Simulation summary

Sn4Ni3Au (P2/m)
functional: PW91
bulk modulus B: 105 GPa

sulvanite-type NbCu3S4
functional: DFT-r2SCAN
bulk modulus B: 42 GPa